Computed values

| crystal | system | functional | result |
|---|---|---|---|
| Si adatom on Ir(111) | 1.7 Si atoms/nm², most stable site | rev-vdW-DF2 | height of the silicon atom over the uppermost atoms of the pristine surface 1.75 Å; distance from the silicon atom to its nearest iridium neighbor 2.38 Å; Bader charge on Si 0.96 e |
| Si in place of one Ru atom 0.3 Å below the Ru(10-11) surface | - | rev-vdW-DF2 | height of the silicon atom over the uppermost atoms of the pristine surface -0.32 Å; Δr(Si) relative to the lattice site 0.02 Å; distance from the silicon atom to its nearest ruthenium neighbor 2.59 Å; Bader charge on Si 0.26 e; maximum relaxation distance of any host atom 0.07 Å |